First-principles data

formula  symmetry  functional  result
CmBr$_{2}$F  R3m  r2SCAN+rVV10  minimum Cm–F interatomic distance 2.36 Å; minimum Cm–Br interatomic distance 3.05 Å
LiAcMgPt$_{2}$  I$\bar{4}$m2  r2SCAN  real part of the relative permittivity at 633 nm -2.4; absorptive part ε$_{2}$ of the complex permittivity for 633 nm light 12